Calculated properties

crystal & functional & remark & Zr–Br distance in the transition state, breaking bond [Å] & forming Br-Al bond distance at the TS [Å] & abs(ν_imag) at the TS, rigid slab [1/cm] & total net Bader charge of the adsorbed species in the TS geometry [e] & zero-point energy contribution to the forward activation barrier [eV] \\
\hline
reaction ZrBr4* + Al* → ZrBr3* + AlBr* on Al-terminated D023-ZrAl3(110) & rev-vdW-DF2 & the saddle is only one stage's, and another may be higher; the barrier may be too low, as DFT didn't follow the whole path; DFT didn't follow the whole path & 3.49 & 2.36 & 64 & -1.04 & -0.01 \\